Calculated properties

* cubic IrSrP (space group P213, No. 198), r2SCAN structure: r2SCAN with spin–orbit coupling + Boltzmann transport with a constant mean free path (remark: not checked against measurements) relative resistivity change in a transverse magnetic field (orbital effect, averaged over three axes, B times mean free path of 100 T nm) 1.1 %, relative resistivity change in a transverse magnetic field (orbital effect, averaged over three axes, B times mean free path of 1000 T nm) 44 %, orbital Δρ/ρ (B ∥ I, three-axis average, Bℓ = 100 T nm) 0.33 %, orbital Δρ/ρ (B ∥ I, three-axis average, Bℓ = 1000 T nm) 6.9 %
* amorphous multicomponent oxide with In, Ga and Zn cations in a mole ratio of 1:3:6, In atom (with a share of the trapped electrons; neighbours O at 2.13, 2.14, 2.17 and 2.52 Å; nearest metal Ga at 2.73 Å; 2.66 Å from the defect) at interstitial H (charge -1; as a hydroxyl; nearest metals Ga at 2.4 Å, Zn at 2.6 Å, In at 2.7 Å, In at 2.7 Å and Zn at 3.0 Å): LAK ΔSCF on r2SCAN geometries (remark: not checked against measurements; a learned potential made the glass; metals trap two of the electrons, and in HSE06 such forms are almost never as stable as charge +1; without the cell's charged background, about 0.2 eV higher per unit of positive charge) In 3d BE shift vs. mean In BE of the defect-free film -0.33 eV
* zincblende SiGe, C(Si) center, an ordered alloy, charge 0, atom: C with 4 Ge at 2.10 Å, part of the defect: PBEsol ΔSCF on r2SCAN geometries (remark: such values missed their lab check; metastable, as the same atoms form a lower defect; one k-point can split like atoms by about 0.3 eV; less sure, as charge may have moved towards the hole) C 1s XPS chemical shift vs. interstitial C (q = 0) 2.22 eV
* gaseous GaH(NMe2), name: (dimethylamido)hydridogallium: ωB97X-D3(BJ) E_ZPE 2.401 eV